Computed values

1. monoclinic FeNaS2 (space group C2/m): r2SCAN with spin–orbit coupling magnetic anisotropy constant 0.052 MJ/m³, magnetic anisotropy energy 0.029 meV per magnetic atom